{"compound": "RbF₂", "space_group": "I4/mmm", "method": "PBEsol", "largest longitudinal-mode acousto-optic figure of merit [10⁻¹⁵ s³/kg]": 317.32, "highest value of the Brillouin figure n⁷p²/(ρv) [10⁻⁹ m² s/kg]": 321.2, "dn_avg/dP [10⁻³ per GPa]": 40.39, "maximum stress-optic coefficient [per TPa]": 78.7}